Calculated properties

formula  space group  case  theory  lattice constant a [Å]  lattice constant c [Å]  density [g/cm³]  mean distance to the nearest neighbour [Å]  shortest distance from Ti to its first shell of neighbours [Å]  longest distance from Ti to its first shell of neighbours [Å]
trigonal TiCrN₂  P3̄m1, no. 164  -0.5% biaxial strain in the (0001) plane  DFT (PBEsol)  2.940  14.15  6.013  2.054  2.079  2.096